{"formula": "Sb for Si in plane 4 (site 1, with 2 Ge and 2 Si as neighbours) at a contact of amorphous Ti0.33(Si,Ge)0.67 on Si0.5Ge0.5, sample 3", "xc": "PET-MAD (a learned potential, unrelaxed)", "segregation energy from the bulk [eV]": 0.0308}